According to PET-OMat-S (machine-learned potential), RhIrBaC2 (I-4m2) has an elastic stiffness coefficient c44 of 15.06 GPa, an isotropic Poisson ratio (VRH) of 0.322, a polycrystalline longitudinal sound velocity of 4.516 km s⁻¹, a transverse sound velocity vt of the polycrystalline aggregate of 2.314 km s⁻¹ and a Debye characteristic temperature from elastic data of 302.4 K. At the vdW-DF-C09 level, CaMgYWO6 (Cm) shows a volume per atom of 12.5 Å^3/atom. At the HISS level, La2AsSe (P4/mmm) shows a calculated energy band gap of 0.00 eV. At the r2SCAN level, Ga2AlPAs2 (I-4m2) (uniaxial [100] strain of +3%, laterally clamped) (remark: without LO-TO splitting) shows a highest-frequency Γ mode without LO–TO splitting of 382 cm^-1. According to HSE06, Au4Pt2Ba (I4/mmm) (remark: without LO-TO splitting) has a highest-frequency Γ mode without LO–TO splitting of 154 cm^-1. According to PBEsol, TiSiC2 (R3m) has a Debye characteristic temperature from elastic data of 627.2 K. At the HSE06 level, Si2Al (P4/mmm) shows a mean density of states in a window of roughly ±0.2 eV centred on EF of 0.351 states/eV per atom and a ⟨vF⟩ of 9.953 10⁵ m/s. According to r2SCAN, La3Sb2Te (P-3m1) has a ΔEf of -1.67 eV atom⁻¹. At the r2SCAN level, AlPOTe3 (P1) shows a max. Γ phonon freq. (computed cell) of 927.5 cm^-1. According to r2SCAN, PdAuAgIn (Pmmm) has a ρ of 12.53 g/cm^3, an avg. NN distance rNN of 2.851 Å, a lattice constant c of 4.298 Å and a mean bond length between the Ag site and its 12 nearest neighbours of 2.914 Å. At the HSEsol+SOC level, Tl2Mg6N (Fm-3m) shows a mean density of states in a window of roughly ±0.2 eV centred on EF of 0.377 states/eV per atom. At the r2SCAN level, TaZrS4 (Cm) shows a mean density of states in a window of roughly ±0.2 eV centred on EF of 0.833 states/eV per atom. At the PBEsol level, Nb2Li2Se3S (P3m1) (under uniaxial strain of -1.5% in the [11-20] direction) shows a volume per atom of 16.9 Å^3/atom. At the r2SCAN level, Cs2MgI2Cl2 (I4/mmm) (-2.25% uniaxial strain along [100]) (remark: without LO-TO splitting) shows a highest-frequency Γ mode without LO–TO splitting of 214 cm^-1. At the HSE06 level, ZnLiRbS2 (I-4m2) shows a calculated minimum direct energy gap of 3.733 eV. According to PBEsol, Cs4OI2 (I4/mmm) has an elastic stiffness coefficient c44 of 1.74 GPa, an isotropic Poisson ratio (VRH) of 0.331, a polycrystalline longitudinal sound velocity of 2.007 km s⁻¹, a transverse sound velocity vt of the polycrystalline aggregate of 1.009 km s⁻¹ and a Debye characteristic temperature from elastic data of 94.36 K.